When In2ScYN4 in C2/m is calculated with DFT-PBEsol (remark: without LO-TO splitting), the highest-frequency Γ mode without LO–TO splitting is 578 1/cm. When pyrite-type MgSe2 in Pa-3 is calculated with r²SCAN+rVV10, the mean atomic volume is 22.2 Å3/atom. We ran DFT-r2SCAN on RbTl3Si2Se6 in P1 and found that its average distance d_avg from Rb to the 8 nearest atoms is 3.644 angstrom. We ran DFT-HSE06 on Si7C in P-4m2 (at 10 GPa) and found that its calculated E_gap is 0.00 eV. We ran mBEEF on Rb6Au4BrCl in I4/mmm and found that its calculated E_gap is 1.53 eV. We ran DFT (LDA) on PdTa in P4/nmm and found that its near-Fermi-level density of states (DOS, window half-width ≈ 0.4 eV) is 0.640 states/eV per atom. We ran DFT-r2SCAN on HgAg2SiSSe3 in Cm and found that its heat of formation is -0.35 eV atom⁻¹. We ran r²SCAN+SOC on ZnRuNb2 in P4/mmm and found that its mean atomic volume is 16.0 Å3/atom. When Mg4PbTe2Se3 in Cm is calculated with DFT-r2SCAN, the lowest zone-center optical phonon frequency (negative if imaginary) is 31.83 1/cm, the one-third of the trace of the high-frequency dielectric tensor is 5.369 and the orientationally averaged refractive index in the long-wavelength limit is 2.317. We ran DFT-HSE06 on ZnLiRbF6 in P312 (+1.5% uniaxial strain along [0001]) and found that its mean atomic volume is 16.0 Å3/atom. We ran DFT-r2SCAN on Be2Li3NaS4 in Cm (at 8 GPa) and found that its mean atomic volume is 13.8 Å3/atom. When AgIr2La2 in Immm is calculated with DFT-PBEsol, the mean atomic volume is 21.9 Å3/atom.